- V4GaSnN2 (space group P-6m2): DFT-r2SCAN field gradient Vzz (N) -0.24 ×10²¹ V/m², field gradient's asymmetry (N) 0.00, quadrupole coupling size (N) 0.121 MHz, highest NQR line (N) 0.091 MHz
- Au$_3$ScSn$_4$Sr$_2$ (space group #115): DFT-r2SCAN field gradient Vzz (Sr) 2.70 ×10²¹ V/m², field gradient's asymmetry (Sr) 0.67, quadrupole coupling size (Sr) 19.9 MHz, highest NQR line (Sr) 3.19 MHz, field gradient Vzz (Sc) -1.29 ×10²¹ V/m², field gradient's asymmetry (Sc) 0.00
- Ti3CTe3 (space group P21/m): r2SCAN+rVV10 field gradient Vzz (C) -0.74 ×10²¹ V/m², field gradient's asymmetry (C) 0.30
- AgGaAl (space group I4mm): DFT-r2SCAN field gradient Vzz (Al) 0.24 ×10²¹ V/m², field gradient's asymmetry (Al) 0.00, quadrupole coupling size (Al) 0.843 MHz, highest NQR line (Al) 0.253 MHz